Calculated properties

| compound | symmetry | case | functional | remark | result |
|---|---|---|---|---|---|
| bare hexagonal La2O3(0001) | - | surface O atom (bonded to 4 La; 0.8 Å below the adsorbate-free surface's top heavy atom) beside intact adsorbed acetic acid, coverage 0.83 per nm² | r2SCAN ΔSCF on r2SCAN+rVV10 geometries | its lab check passed, but had no case like this; at best metastable, as a reacted form is lower; a little less sure, as it converged slowly | core-level O 1s binding energy (from the vacuum level of the adsorbate-free surface, calibrated to one measured line) 533.05 eV |
| (101)-oriented alpha-cristobalite SiO2 with 4.9 Q3 Si-OH surface sites per nm² | - | band of the Si-O stretch of OH bonded to Si (mixed with the motion of the slab's own bonds; the lower in wavenumber of 2 such; 2 modes per cell) at the reacting site after the step O-H* + SiMe3(NEt2) → O-SiMe2(NEt2)* + CH4, computational cell 1.6 nm² in area | rev-vdW-DF2 | not checked against measurements; the product may have lower forms | infrared intensity (per cell, field normal to the surface) 83 km/mol |
| WC | P-6m2 | free-standing 0.71 nm thick (0001) film, 5 atomic layers, both faces W-terminated, with 6.8 O atoms/nm² adsorbed in an ordered layer on the top face | RPBE on rescaled r2SCAN geometries | not checked against measurements | adsorption energy per O atom (against ½ O2, negative if bound, without zero-point energy) -4.24 eV |
| Ta(NtBu)(NEt2)3 adsorbed on bare Pd(111) | - | not dissociated, surface concentration 0.61E14 cm-2 | rev-vdW-DF2 | - | shortest bond from adsorbate Ta to surface Pd 2.79 Å |